Calculated properties

Compound & Space group & System & Method & Result \\
\hline
FrKF2 & R-3m, no. 166 & - & r²SCAN & electron effective mass 0.39 m0 \\
CuZr2 & C2/m, no. 12 & at a pressure of 5 GPa & GGA-PBEsol & lowest Γ-point phonon frequency excluding acoustic modes (imaginary reported as negative) 94.64 cm-1 \\